α-cristobalite SiO2(101) with 4.9 single Si-OH groups per nm², etch step (*O)3SiF + H2O(g) → (*O)2SiF(OH) + *OH (H2O breaking the Si-O back bond), A = 1.63 nm² per surface cell | r2SCAN+rVV10 | q_Bader(Si, reacting atom) at the TS: 3.36 e | q_Bader(H, reacting atom) at the TS: 0.66 e
NH2/NH-terminated amorphous Si3N4 (4.3 NH2/nm², 4.3 NH/nm²), reaction Mo(CO)6 → MoC6O6(NH2)* (in which the surface's Si-N bond parts, with what it took from the surface in brackets) at a full inhibitor layer of CF3COOH (bound by CF3COOH + NH2* → C2O2F3* + NH3; 3.4 per nm²), slab cell with a surface area of 1.16 nm² | r2SCAN+rVV10 (remark: one patch of a glass that a learned potential made; the slab has a lower form) | q_Bader of the reacting Si atom at the transition state: 3.18 e | q_Bader of the reacting N atom at the transition state: -1.67 e | q_Bader of the reacting C atom at the transition state: 0.91 e | q_Bader of the reacting O atom at the transition state: -1.30 e